Formula; Case; Method; Remark; Eth (thermochemical, 0 K) [eV]
OH⁻ + TiF₂(OH) fragmentation channel in DEA to gaseous TiF₂(OH)₂; -; B2GP-PLYP-D3(BJ)//ωB97X-D3(BJ); not checked against measurements; 2.82
dissociative electron attachment to gas-phase Mo(O)HCl yielding Cl⁻ and Mo(O)H; -; PBE0-D3(BJ)//ωB97X-D3(BJ); not checked against measurements; 1.12
gas-phase ion-pair formation e⁻ + HfCl4(NMe3) → HfCl3(NMe3)⁺ + Cl⁻ + e⁻; -; B2GP-PLYP-D3(BJ)//ωB97X-D3(BJ); not checked against measurements; 6.93
the gas-phase dissociative electron attachment e⁻ + CF3CH2 → CF3CH⁻ + H; parent molecule: 2,2,2-trifluoroethyl radical; r2SCAN-D4//ωB97X-D3(BJ); not checked against measurements; 2.78
dissociative electron attachment to gas-phase Rh(SiH₃)(CO)₄ producing Rh(CO)₄⁻ and SiH₃; -; r2SCAN-D4//ωB97X-D3(BJ); not checked against measurements; -0.37
gas-phase dissociative ionization e⁻ + nBuSH → CH3CH2CH2CHSH⁺ + H + 2 e⁻; parent molecule: 1-butanethiol; r2SCAN-D4//ωB97X-D3(BJ); not checked against measurements; 10.49
gas-phase dissociative ionization e⁻ + RuCp(SiH3)(CO)2 → Ru(SiH3)(CO)2 + Cp⁺ + 2 e⁻; -; PBE0-D3(BJ)//ωB97X-D3(BJ); not checked against measurements; 12.79
the gas-phase dissociative electron attachment e⁻ + WH2 → WH + H⁻; -; PBE0-D3(BJ)//ωB97X-D3(BJ); not checked against measurements; 2.17
dissociative electron attachment to gas-phase InClBr₂ yielding Cl⁻ and InBr₂; -; PBE0-D3(BJ)//ωB97X-D3(BJ); not checked against measurements; 0.04
dissociative electron attachment to gas-phase FeCl₃ yielding Cl⁻ and FeCl₂; -; PBE0-D3(BJ)//ωB97X-D3(BJ); not checked against measurements; -1.13
electron-induced ion-pair dissociation of gaseous NbCl₅(PH₃) into PH₃⁺ and NbCl₅⁻; -; PBE0-D3(BJ)//ωB97X-D3(BJ); not checked against measurements; 7.19
the gas-phase dissociative ionization e⁻ + GeH2(NCMe) → GeH(NCMe) + H⁺ + 2 e⁻; NCMe: acetonitrile; CCSD(T)//ωB97X-D3(BJ); not checked against measurements; 16.55
the gas-phase dissociative electron attachment e⁻ + NiPr → (CH3)2CN⁻ + H; parent molecule: isopropylnitrene; PBE0-D3(BJ)//ωB97X-D3(BJ); not checked against measurements; 0.82
electron-impact ion-pair formation from gas-phase CFCl₂I giving CFClI⁺ and Cl⁻; -; ωB97M-V//ωB97X-D3(BJ); not checked against measurements; 7.45
gas-phase dissociative electron attachment e⁻ + RhCp(CO) → Rh(CO) + Cp⁻; -; r2SCAN-D4//ωB97X-D3(BJ); "not checked against measurements; a ground state's spin is unsure"; 1.34
electron-impact fragmentation of AsO₂I gas into the anion AsO₂⁻ and the atomic cation I⁺; -; PBE0-D3(BJ)//ωB97X-D3(BJ); not checked against measurements; 8.58
the gas-phase dissociative ionization e⁻ + TaF(NH2) → Ta(NH2)⁺ + F + 2 e⁻; -; PBE0-D3(BJ)//ωB97X-D3(BJ); "not checked against measurements; a ground state's spin is unsure"; 13.20
gas-phase dissociative ionization e⁻ + SiMe(OH) → SiMe + OH⁺ + 2 e⁻; -; r2SCAN-D4//ωB97X-D3(BJ); not checked against measurements; 18.08
the gas-phase dissociative ionization e⁻ + SbFCl → SbCl + F⁺ + 2 e⁻; -; B2GP-PLYP-D3(BJ)//ωB97X-D3(BJ); not checked against measurements; 21.69
dissociative electron ionisation of an isolated GeBrI₂ molecule giving neutral GeBrI, I⁺ and 2 outgoing electrons; -; PBE0-D3(BJ)//ωB97X-D3(BJ); not checked against measurements; 11.50
the gas-phase dissociative electron attachment e⁻ + Me2SO → CH3S(O)CH2⁻ + H; parent molecule: dimethyl sulfoxide; B2GP-PLYP-D3(BJ)//ωB97X-D3(BJ); not checked against measurements; 2.65
gas-phase dissociative ionization e⁻ + GaMe2Et → GaMe2⁺ + C2H5 + 2 e⁻; -; ωB97M-V//ωB97X-D3(BJ); not checked against measurements; 8.89
gas-phase dissociative electron attachment e⁻ + Hguan → (CH3)2CHNHC(N(CH3)2)NC(CH3)2 + H⁻; parent molecule: N,N'-diisopropyl-N'',N''-dimethylguanidine; B2GP-PLYP-D3(BJ)//ωB97X-D3(BJ); not checked against measurements; 3.23
electron-impact ion-pair formation from gas-phase ZrHCl giving ZrH⁺ and Cl⁻; -; B2GP-PLYP-D3(BJ)//ωB97X-D3(BJ); not checked against measurements; 8.32
gas-phase dissociative ionization e⁻ + GeMeCl → GeCl⁺ + CH3 + 2 e⁻; -; ωB97M-V//ωB97X-D3(BJ); not checked against measurements; 10.02
the gas-phase dissociative electron attachment e⁻ + HiPr-fmd → CH3CHNCHNHCH(CH3)2 + CH3⁻; parent molecule: N,N'-diisopropylformamidine; B2GP-PLYP-D3(BJ)//ωB97X-D3(BJ); not checked against measurements; 3.28
Ge⁺ + N + 2e⁻ channel of gas-phase GeN electron ionization; parent molecule: germanium mononitride; ωB97M-V//ωB97X-D3(BJ); not checked against measurements; 11.12
gas-phase dissociative ionization e⁻ + V(O)Me2 → V(O)Me⁺ + CH3 + 2 e⁻; -; r2SCAN-D4//ωB97X-D3(BJ); not checked against measurements; 10.23
gas-phase dissociative electron attachment e⁻ + SnMe3(SMe) → SnMe2(SMe)⁻ + CH3; -; ωB97M-V//ωB97X-D3(BJ); not checked against measurements; 0.86
OH⁻ + WF₄ fragmentation channel in DEA to gaseous WF₄(OH); -; ωB97M-V//ωB97X-D3(BJ); not checked against measurements; 2.19
dissociative electron ionisation of an isolated GeFBr molecule giving neutral GeBr, F⁺ and 2 outgoing electrons; -; ωB97M-V//ωB97X-D3(BJ); not checked against measurements; 22.80
O-atom loss on electron ionization of gaseous IrOBr₂ (products: IrBr₂⁺ + O + 2 e⁻); -; r2SCAN-D4//ωB97X-D3(BJ); "not checked against measurements; a ground state's spin is unsure"; 14.07